Computed values

## Cs3Ca2H7 (space group I4/mmm)
r2SCAN meta-GGA results
closest Ca–H contact distance: 2.29 Å
closest Cs–H contact distance: 3.17 Å

## C6H4Ag2N4 (space group P21/c)
HSE06 hybrid DFT results
calculated E_g: 3.41 eV

## La5Cu2Sn (space group I4/mcm)
r2SCAN meta-GGA results
mean atomic volume: 29.6 Å^3/atom

## ScRuPdIn (space group F-43m)
r2SCAN meta-GGA results
wavelength of the dip in reflectivity: 600 nm
reflectance at the dip minimum: 44 %

## BaAu2Se2 (space group I41/amd)
r2SCAN+rVV10 results
remark: elastically unstable
calculated density: 7.91 g cm⁻³

## RaMnH9 (space group P63/mmc)
r2SCAN meta-GGA results
m_e*: 1.30 m_e

## Tl2GaF8 (space group C2/m)
r2SCAN meta-GGA results
ε_2 at 3 eV excluding the intraband (Drude) term: 0.00
ε_2 at 5 eV excluding the intraband (Drude) term: 1.8

## MgFe2I8 (space group C2/m)
r2SCAN+U+rVV10 results
electron effective mass m_e* along the b direction: 2.2 m_e
electron effective mass at 26° from [10−1]: 10 m_e
electron effective mass at 13° from [101]: 11 m_e

## YScO3 (space group R-3)
r2SCAN meta-GGA results
m* of holes parallel to the (001) plane: 2.8 m_e
hole eff. mass (c direction): 5.0 m_e

## RbSr(CO3)F (space group P-6m2)
r2SCAN meta-GGA results
average Bader volume of Rb: 25.4 Å^3
average Bader volume of Sr: 16.6 Å^3
average Bader volume of C: 3.5 Å^3
average Bader volume of O: 16.1 Å^3
average Bader volume of F: 18.6 Å^3

## MoSi2-type Hf2Cu (space group I4/mmm)
r2SCAN meta-GGA results
stiffness matrix element C11: 215 GPa
stiffness matrix element C12: 73.6 GPa
stiffness matrix element C13: 96.3 GPa
stiffness matrix element C33: 178 GPa
stiffness matrix element C44: 71.0 GPa
stiffness matrix element C66: 52.9 GPa

## Th(TeO3)2 (space group P2_1/c)
r2SCAN meta-GGA results
m_h* (10° from c): 5.1 m_e
hole eff. mass (b direction): 5.8 m_e
hole eff. mass (10° from bc-plane normal): 10 m_e

## DyNi4Si (space group Cmmm)
r2SCAN meta-GGA results
modulus of rigidity: 79.2 GPa
Young's modulus E: 206 GPa
Poisson coefficient: 0.30
calculated density: 8.91 g cm⁻³
bulk modulus: 171 GPa
universal elastic anisotropy (A_U): 0.16

## CaRu2Zn2C (space group P4/mmm)
r2SCAN meta-GGA results
ε_2 at 0.5 eV excluding the intraband (Drude) term: 65
ε_2 at 0.75 eV excluding the intraband (Drude) term: 40
ε_2 at 1 eV excluding the intraband (Drude) term: 26
ε_2 at 1.25 eV excluding the intraband (Drude) term: 14
ε_2 at 1.5 eV excluding the intraband (Drude) term: 7.5
ε_2 at 2 eV excluding the intraband (Drude) term: 16

## Nb4BTe5 (space group C2/m)
r2SCAN meta-GGA results
DOS(E_F) (with SOC): 0.30 per eV per atom

## Y6Zn23 (space group Fm-3m)
r2SCAN meta-GGA results
number of 4d electrons per yttrium atom in filled states: 2.8
yttrium 4d band centre (filled states only, Fermi level at zero): -1.98 eV
number of 3d electrons per zinc atom in filled states: 10
zinc 3d band centre (filled states only, Fermi level at zero): -7.66 eV